Compound, Symmetry, Case, Theory, Remark, Result
bare Mo(110), -, "MoOF4 adsorbed on a full inhibitor layer of acetylacetone (enol) (bound by Hacac → C5H7O2* + ½ H2; 3.3 per nm²), less one molecule per cell,, 1.54 nm² cell", optB88-vdW//r2SCAN+rVV10, not checked against measurements; its electronic state is in doubt, molecular adsorption energy (negative if bound) -2.79 eV
amorphous phase of InGaZnO₄ (270 K/ps quench), -, "O atom (bonded to 1 In, 1 Ga and 2 Zn; 2.84 Å from the defect) at an O vacancy holding two H (charge 0; as two H on metals; the missing O was bonded to 1 In, 1 Ga and 2 Zn; nearest metals Ga at 1.9 Å, Zn at 2.1 Å, Zn at 3.1 Å, In at 3.3 Å and In at 3.4 Å)", LAK on r2SCAN geometries, such values missed their lab check; a learned potential made the glass; includes a lasting rearrangement of the glass, ¹⁷O quadrupole coupling constant (C_Q) 2.75 MHz
otherwise H-covered Si(001)-2×1, -, "reaction SiCl4(g) → SiCl3* + Cl* (dissociative adsorption) at neighbouring atoms of two dimers in one row (bare Ge and bare Ge), 2.36 nm² cell", r2SCAN+rVV10, -, bond distance of the new Si-Ge bond in the product state 2.37 angstrom; bond distance of the new Cl-Ge bond in the product state 2.19 angstrom
Ti(NH2)Cl3 adsorbed on N/Ti-terminated TiN(100), -, -, rev-vdW-DF2, -, nitrogen–hydrogen bond length in the adsorbate 1.02 angstrom
amorphous SiO2 with 4.1 OH per nm², -, "(dimethylamino)dimethyl(octyl)silane adsorbed, 2.90 nm² cell", r2SCAN+rVV10, crowded by its periodic images; one patch of a glass that a learned potential made; the slab has a lower form, "closest N···H contact, N of the molecule to H of the surface 1.51 angstrom; relative lengthening of the molecule's most elongated Si-N bond upon adsorption 4 %; q_Bader of the adsorbed molecule 0.14 e"
eta-TiNi₃, No. 194, at the r2SCAN equilibrium geometry, PBEsol + Boltzmann transport with a constant mean free path, not checked against measurements, "transverse Lorentz-force magnetoresistance Δρ/ρ (mean over three axes, B × MFP = 100 T nm) 0.81 %; transverse Lorentz-force magnetoresistance Δρ/ρ (mean over three axes, B × MFP = 1000 T nm) 42 %; longitudinal orbital MR (three-axis average, field × mean free path = 100 T nm) 0.13 %; longitudinal orbital MR (three-axis average, field × mean free path = 1000 T nm) 3.2 %"
fluorinated monoclinic HfO₂(1̄11) surface at a F coverage of 18.3 nm⁻², -, "reaction Hf* + F* + SiBr4(g) → HfBr* + SiFBr3(g) at a top Hf atom (originally bonded to already come out onto the surface, 6.3 Å from its site, and has 6 F), rebuilt surface, 1.31 nm² simulation cell", r2SCAN+rVV10, "not checked against measurements; the surface has many rebuilt forms, and lower ones may exist; the surface is metastable, as it has a lower form", reaction energy of the ligand uptake step -0.54 eV
bare Ru(0001), -, "reaction Ru(EtCp)(NC4H4) → C11H12NRu* + H* (by C-H scission; Ru(EtCp)(NC4H4) = (ethylcyclopentadienyl)(pyrrolyl)ruthenium) at a full inhibitor layer of acetic acid (bound by AcOH → C2H3O2* + ½ H2; 7.6 per nm²), 1.57 nm² cell, gas at 10 Pa", transition-state theory on rev-vdW-DF2//r2SCAN+rVV10, "not checked against measurements; an inhibitor lifts off the surface, over an unknown barrier; from a constrained structure, not a true saddle; includes a rearrangement of the surface; the final products' energy is unknown; the inhibitors move aside, over an unknown barrier; with estimated vibrations", "log10 of the site-normalised net rate (s⁻¹) at 150 °C, parallel reactions not considered -69.0; log10 of the site-normalised net rate (s⁻¹) at 250 °C, parallel reactions not considered -56.1; log10 of the site-normalised net rate (s⁻¹) at 350 °C, parallel reactions not considered -47.3"